{"compound": "BaNbAs", "space_group": "#129", "system": "neutral vacancy on the barium sublattice (V_Ba), 24-atom cell", "method": "DFT-HSE06", "N(E) within ~0.4 eV of EF [states/eV per atom]": 0.357}